Simulation summary

[r²SCAN] orthorhombic MgZnO₂ (Pmc2₁) doped with Ce at 3.12% of the Zn sites, i.e. 6.6×10²⁰ Ce per cm³, ordered alloy phase, periodic dopants in the neutral charge state, undoped r2SCAN lattice vectors, spin-orbit effects omitted (remark: not checked against measurements; its carriers are neither clearly free nor bound): mean energy of the lowest minority-spin Ce f level in the conduction band (above the valence band edge) = 5.08 eV, bottom of the lowest minority-spin Ce f level in the conduction band (above the valence band edge) = 4.55 eV, top of the lowest minority-spin Ce f level in the conduction band (above the valence band edge) = 5.34 eV, filling of the lowest minority-spin Ce f level in the conduction band = 0.0 %, share on Ce of the lowest minority-spin Ce f level in the conduction band = 80 %